Simulation summary

formula, space group, method, cell volume per atom [Å3/atom]
TaPd6Al, P4/mmm, DFT-r2SCAN, 14.9